| Formula | System | Theory | Remark | Most negative segregation energy from an interstitial site in bulk CoSi (negative if segregation is favoured) [eV] |
|---|---|---|---|---|
| interstitial B at the B20 CoSi(001)/N-terminated TiN(111) interface | one solute atom per 1.15 nm², matched at 6:15 surface cells, rotated by 0°, TiN strained by 1.5% and -2.4% | r2SCAN meta-GGA | not checked against measurements; an idealized interface, with no sites tried inside the TiN; r2SCAN probably overstates its magnetism; may not be fully relaxed; the host has moments that may be an artifact; the interface was relaxed in a higher electronic state | -3.50 |